First-principles data

At the r2SCAN on r2SCAN+rVV10 geometries level, a surface O atom (bonded to Si, and to In of the adsorbate; 0.5 Å below the adsorbate-free surface's top heavy atom; one of 2 alike) beside the adsorbed product of the step O-H* + (O)2InMe* → (O)3In* + CH4 (earlier: InMe3 binds at O-H and loses Me as CH4, then the grafted group loses Me as CH4 to another O-H) on a-SiO2 (4.1 OH/nm²) (coverage 0.69 per nm²) (remark: one small patch, and a learned potential made the glass; the surface is metastable, as it has a lower form; the product may have lower forms) shows a Q_Bader of O (ground state) of -1.40 e and a final-state Bader charge of O, including the core-hole charge of -0.81 e.
At the optB88-vdW//rev-vdW-DF2 level, F5Mo (C2/m, No. 12) (remark: not checked against measurements; has imaginary modes; open d shells are described poorly without a U) shows a heat of formation of -2.62 eV atom⁻¹. Experimentally, it has a formation enthalpy of -1387.4 kJ/mol (monoclinic, 298 K).
According to LAK on r2SCAN geometries, an H atom (of a hydroxyl; nearest O at 0.980 and 1.93 Å; its O has Ga at 1.87 Å (which has 4 O), In at 2.22 Å (6 O)) at interstitial H (charge +1; as a hydroxyl; nearest metals Ga at 2.4 Å, In at 2.7 Å, Ga at 2.8 Å, Zn at 2.9 Å and Ga at 2.9 Å) in low-density amorphous structure of InGaZnO4 at 5.53 grams per cubic centimetre (remark: such values missed their lab check, which had only other elements; a learned potential made the glass) has a C_Q (e²qQ/h) of ²H of 0.246 MHz and an asymmetry η_Q of the quadrupole coupling tensor of 0.06.
According to HSE06, a Ge dangling bond (backed by three Ge) with added H near the interface of GeO2 on Ge(001) (model 2) (0.0 Å into the Ge from interface 2) (remark: one site in one model) has a net spin moment, q = 0 of 0.00 μ_B.